Calculated properties

When the Hᵢ defect in Ge₃SiO₈ (space group Cmmm) is calculated with a hydrogen-like model (on r²SCAN's band mass) (remark: a hydrogen-like estimate), the position of the defect's donor level below E_CBM is 0.03 eV and the energy separation between the deepest defect level and the nearest band edge is 0.03 eV.

We ran r²SCAN+rVV10 on Ca₃SiO₄(O₂) (space group Pnma) (no spin) and found that its cell volume per atom is 12.8 Å³ per atom.

We ran r2SCAN on Ba₁₂TiO₈(O₂)₆ (space group I4/mmm) and found that its incompressibility is 80 GPa.

When La3Sb2Se3 (space group P21/m) is calculated with r2SCAN, the formation energy per atom is -1.84 eV per atom.

When ZrIr₂Zn (space group Cmcm) is calculated with r2SCAN, the formation energy per atom is -0.70 eV per atom.

We ran r2SCAN on Ca2TiO4 (space group P21/c) and found that its G is 39 GPa and its modulus of elasticity is 103 GPa.

We ran r2SCAN on HfPt₄ (space group P4/m) and found that its incompressibility is 251 GPa.

We ran r2SCAN on Na₂CuZnAl₃Si₂ (space group Imm2) and found that its energy relative to competing phases is 24 meV atom⁻¹ and its density of states at the Fermi energy is 0.17 per eV per atom.

We ran r2SCAN on Ac3BiSe3 (space group R3c) and found that its G is 28 GPa and its modulus of elasticity is 72 GPa.

We ran r2SCAN on Hf₂Zr₂Tl₃B₃ (space group P3m1) and found that its magnetic moment per atom is 0.00 Bohr magnetons per atom.

We ran r2SCAN on MgHfO3 (space group P63cm) and found that its calculated band gap Eg is 5.18 eV.

We ran r²SCANh on Na₆WN₄ (space group P6₃mc) and found that its magnetic moment per atom is 0.00 Bohr magnetons per atom.